{"formula": "YLu2AlN", "sg": "P4/mmm, no. 123", "xc": "MACE-MPA-0 (machine-learned potential)", "energy of mixing from Y3AlN and Lu3AlN in the Pm-3m structure [meV/atom]": 4.505}
{"formula": "Y8GaSb3Te4", "sg": "R-3m, no. 166", "case": "tin-on-antimony substitution, 1/6 substitution", "xc": "r2SCAN+rVV10", "density of states within about 0.4 eV of the Fermi level [states/eV per atom]": 0.269}
{"formula": "Zr3NbCu2", "sg": "P4/mmm, no. 123", "case": "neutral missing copper atom, 24 atoms per supercell, pure elements as reference", "xc": "r2SCAN meta-GGA", "defect formation energy [eV]": 1.28}
{"formula": "(110) TiNi4 surface", "sg": "I4/m, no. 87", "case": "11.9-Å-thick slab", "xc": "DFT (PBEsol)", "surface energy [J/m2]": 2.77}
{"formula": "Ca2MgAg3", "sg": "P-3m1, no. 164", "xc": "r2SCAN meta-GGA", "lattice constant a [Å]": 5.068, "lattice constant c [Å]": 12.30}
{"formula": "(100) AgCuNiSn surface", "sg": "Ama2, no. 40", "case": "8.7-Å-thick slab", "xc": "HSEsol", "density of states within about 0.2 eV of the Fermi level [states/eV per atom]": 0.306}
{"formula": "TaNiAl2", "case": "(110) film, about 8 Å thick (on the ordered crystal's own axes)", "xc": "DFT (PBEsol)", "lattice constant a [Å]": 4.013, "lattice constant b [Å]": 6.945, "mean distance to the nearest neighbour [Å]": 2.503, "height between the outermost atoms [Å]": 6.162}
{"formula": "Cd6ZnS2Se5", "sg": "R3m", "xc": "BEEF-vdW", "computed widest gap near the Fermi level [eV]": 0.709, "computed gap between filled and empty levels [eV]": 0.709}